Calculated properties

formula & space group & method & result \\
\hline
HfTi2SbN2 & P63/mmc & GGA-PBEsol & ΔE_f -1.4 eV per atom \\
BaLu2Te4 & R-3m & G0W0@r2SCAN (with r2SCAN's spin-orbit coupling added) & calculated min. direct gap (G0W0, incl. SOC) 2.31 eV; calculated G0W0+SOC direct–fundamental gap difference 0.79 eV \\